{"formula": "T-phase (P42/nmc) Hf₀.₅Zr₀.₅O₂ (100) film with 8 layers of metal ions and vacuum on both sides", "case": "indices based on a 3.6 × 3.6 × 5.2 Å unit cell, alternating Hf/Zr layers, 1 NH substituted for O per 37 Å² on each side", "xc": "one-shot HSE06 on r2SCAN+rVV10 orbitals and geometries", "remark": "not checked against measurements; it may have no barrier to the lower form; sensitive to the arrangement of H; only metastable; the k-mesh can miss a band edge", "electron affinity E_vac − EC (bulk EC, avg. of both faces) [eV]": 1.27}